Calculations on Cr$_2$AlTe$_4$ [P$\bar{3}$m1] with r2SCAN meta-GGA yield a shear elastic modulus of 19 GPa and a Young's modulus of 50 GPa.

Calculations on VGa$_3$O$_6$ [R3] with r²SCAN+U yield a shear elastic modulus of 83.4 GPa and a Young's modulus of 223 GPa.